When Ti4N3 (I4/mmm) is calculated with hybrid DFT (HSE06) (remark: doubtful: it includes the strain energy of another functional's geometry), the E_form is -1.65 eV per atom.
When V2Cu2MgBaO8 (P-3) is calculated with DFT (LDA), the E_form is -2.52 eV per atom.
We ran PET-MAD-S 1.6 (machine-learned potential) on SnCd2K2Te4 (C2/m) and found that its E_form is -0.77 eV per atom.
We ran DFT (LDA) on PdPt4MgSb (P4/mmm) and found that its E_form is -0.47 eV per atom.
When Cd3ZnBe2Te6 (P1) is calculated with hybrid DFT (HSE06), the E_form is -0.54 eV per atom.
When Rb2ThSnS4 (P2/m) is calculated with r2SCAN+SOC, the E_form is -1.58 eV per atom.
When Ba2MgCdAu4Zn2 (C222) is calculated with vdW-DF, the E_form is -0.64 eV per atom.
When InNbZr2 (P4/mmm) is calculated with DFT (r2SCAN), the E_form is -0.23 eV per atom.
We ran DFT (r2SCAN) on Fe2Mn2YGdSi4 (C222) (remark: doubtful) and found that its E_form is -0.59 eV per atom.
We ran DFT (r2SCAN) on NbSi2C3 (Imm2) and found that its E_form is 0.00 eV per atom.
We ran hybrid DFT (HSE06) on AgLi3Br2 (I4/mmm) and found that its E_form is -1.03 eV per atom.
We ran DFT (PBEsol) on Mg3CuAg2 (P4/mmm) and found that its E_form is -0.18 eV per atom.